crystal	case	functional	remark	bond length averaged over the stretching bonds [angstrom]
amorphous SiO2 with 4.1 OH per nm²	band of the Si-O stretch of OH bonded to Hf and Si (one mode per cell) at the reacting site after the step (O)2HfCl2* + H2O → (O)2HfCl(OH)* + HCl (earlier: HfCl4 binds at O-H and loses Cl as HCl, then the grafted group loses Cl as HCl to another O-H), 1.5 nm² cell	GGA-PBEsol	one small patch, and a learned potential made the glass; the product may have lower forms	1.685